a learned potential, on a structure that the potential relaxed and DFT didn't run on AgSi3As5 (P-1) finished: MLIP-relaxed volume (no DFT relaxation) = 23.16 Å3/atom, formation energy from a machine-learning potential on its own relaxed structure without DFT relaxation = 0.016 eV/atom, ML-potential decomposition energy (negative if stable, structure relaxed by the potential and not by DFT) = 99 meV/atom
r2SCAN+rVV10 run on GaNiSbS4 (Pmc21) finished: crystal density = 4.11 g/cm³, E_coh per atom = 3.70 eV/atom
r²SCAN run on Pt3Ge2 (platinum germanide) (Cmcm), (110) surface finished: surface energy γ = 1.01 J/m^2
r²SCAN run on Ti2FeB6 (titanium iron boride) (P6/mmm) finished: cell volume per atom = 8.2 Å3/atom